First-principles data

[HSE06] tetragonal Sc4IrBi2 intermetallic (I4/mcm): calculated band gap = 0.00 eV
[SCAN] orthorhombic GaAl3P2As2 (Amm2): conduction-band effective mass = 0.33 m0